DFT results

| compound | symmetry | case | method | remark | result |
|---|---|---|---|---|---|
| sphalerite zinc(II) selenide | - | Li–vacancy defect pair (Li_Zn–V_Se), charge -1, atom: Li with 3 Se at 2.47 Å, part of the defect | HSE06 ΔSCF on r2SCAN geometries | such values missed their lab check, which had only other elements | core-level Li 1s binding-energy shift (relative to Li on Zn's site at charge -1) 0.91 eV |
| MgO | Fm-3m | B on Mg's site next to Li on Mg's site, charge 0, atom: Li with 6 O at 2.00 to 2.24 Å and 1 B at 2.43 Å, part of the defect | HSE06 ΔSCF on r2SCAN geometries | such values missed their lab check, which had only other elements | core-level Li 1s binding-energy shift (relative to Li on Mg's site at charge -1) 0.62 eV |
| wurtzite AlN | P63mc | Li on Al's site next to O on N's site, charge -1, atom: Li with 3 N at 1.98 to 2.01 Å and 1 O at 2.18 Å, part of the defect | PBEsol ΔSCF on r2SCAN geometries | such values missed their lab check, which had only other elements | core-level Li 1s binding-energy shift (relative to Li on Al's site at charge -2) 1.06 eV |
| hexagonal gallium(III) nitride | - | B–Li defect pair (B_Ga–Li_Ga), charge -2, atom: Li with 4 N at 2.01 to 2.14 Å, part of the defect | PBEsol ΔSCF on r2SCAN geometries | such values missed their lab check, which had only other elements | core-level Li 1s binding-energy shift (relative to Li on Ga's site at charge -2) 0.25 eV |